Computed values

- RbCuO [I4/mmm], initial structure: I4/mmm: DFT-PBEsol theoretical E_g (direct) 1.183 eV
- Al2PAs [R3m], -1.2% biaxial strain in the (0001) plane: HSE06@PBE theoretical E_g (direct) 2.972 eV